Calculated properties

formula & symmetry & case & method & lattice thermal conductivity along [001] at 300 K obtained by solving the BTE with r2SCAN force constants [W/(m·K)] \\
\hline
tetragonal Mg3HgTe4 & #115 & temperature: 300 & r2SCAN+rVV10 & 0.91 \\
monoclinic MgAlSiP3 & #8 & temperature: 300 & r2SCAN & 30.89 \\
rock-salt lanthanum phosphide & - & temperature: 300 & r2SCAN & 13.27 \\
RbMoSbO6 & P41 & temperature: 300 & r2SCAN & 1.61 \\
spinel MgRh2O4 & - & temperature: 300 & r2SCAN & 55.97 \\
tetragonal Be2SiON2 & #119 & temperature: 300, grain: 20 & r2SCAN & 107.96 \\
tetragonal PdAl2Te4 & #87 & temperature: 300 & r2SCAN+rVV10 & 6.57 \\
AcAs & Fm-3m & temperature: 300 & r2SCAN+rVV10 & 11.44 \\